First-principles data

## PtCa2B (R3m, rhombohedral)
HSE06 hybrid DFT results
remark: doubtful
average electron speed at the Fermi level: 4.461 10⁵ m/s

## InCuNi2 (P4/mmm, tetragonal)
MS-B86bl results
remark: doubtful
average electron speed at the Fermi level: 3.764 10⁵ m/s

## IrRuZrSc (F-43m, cubic)
DFT-LDA results
remark: doubtful
average electron speed at the Fermi level: 3.558 10⁵ m/s

## PtWTi2 (Fm-3m, cubic), on the lattice of Ti2WCu
MS-B86bl results
remark: doubtful
average electron speed at the Fermi level: 3.776 10⁵ m/s

## RhPt (Pmmn, orthorhombic)
r²SCAN+SOC results
remark: doubtful
average electron speed at the Fermi level: 3.102 10⁵ m/s

## GaCa2Sr (P4/mmm, tetragonal)
OFR2 results
remark: doubtful
average electron speed at the Fermi level: 4.024 10⁵ m/s

## ZrPb (Cmcm)
HSE06 hybrid DFT results
remark: doubtful
average electron speed at the Fermi level: 3.777 10⁵ m/s

## Cd2PtAg (P4/mmm)
HISS+SOC results
remark: doubtful
average electron speed at the Fermi level: 12.22 10⁵ m/s

## Sc2RuNi (P4/mmm)
AM05 results
remark: doubtful
average electron speed at the Fermi level: 3.836 10⁵ m/s

## Ca2AuSn (P4/mmm)
HSE06 hybrid DFT results
remark: doubtful
average electron speed at the Fermi level: 7.109 10⁵ m/s

## ZrIr2Zn (P4/mmm)
DFT-LDA results
remark: doubtful
average electron speed at the Fermi level: 5.757 10⁵ m/s

## trigonal BaSi2 (P-3m1), at 4 GPa
DFT-LDA results
average electron speed at the Fermi level: 5.861 10⁵ m/s

## InPdNi2 (P4/mmm, tetragonal)
SCAN results
remark: doubtful
average electron speed at the Fermi level: 3.223 10⁵ m/s

## ZnIrSr2 (R3m, rhombohedral)
MS1 results
remark: doubtful
average electron speed at the Fermi level: 4.126 10⁵ m/s

## Pt3Ru (Pmmm, orthorhombic)
DFT (PBEsol) results
remark: doubtful
average electron speed at the Fermi level: 3.424 10⁵ m/s

## hcp elemental tin (P63/mmc, hexagonal)
BEEF-vdW results
remark: doubtful
average electron speed at the Fermi level: 11.82 10⁵ m/s